HISS predicts that a (110) film of YSc2Cu (about 8 Å thick (on the ordered crystal's own axes), with Li for the outermost Sc) has a work function of 2.97 eV. GGA-PBEsol gives a (100) slab of orthorhombic AuBaGa₂Mg (Imm2) (film thickness 11.1 Å) a work function of 3.53 eV.